compound; case; functional; remark; ⁶⁷Zn quadrupolar coupling constant C_Q [MHz]
amorphous Ga-Zn oxide (Ga:Zn = 1:2); Zn atom (bonded to 4 O at 1.91 to 2.06 Å) (the highest in coupling of 3 such), defect-free, quenched sample 4; HSE06 on r2SCAN geometries; "such values missed their lab check; a learned potential made the glass"; 21.8